Formula & Symmetry & System & Functional & Remark & Ideal tensile strength (first maximum of the true stress) [GPa] & Ideal strength normalized by Young's modulus \\
\hline
NbAl₃ & I4/mmm & D0₂₂, uniaxial tension along [101], other stresses relaxed & r2SCAN meta-GGA & this method missed its lab check & 23.0 & 0.084 \\
CdTe & F4̄3m & tensile axis ∥ [211], all other σ_ij = 0 & r2SCAN meta-GGA & this method missed its lab check & 6.33 & 0.159 \\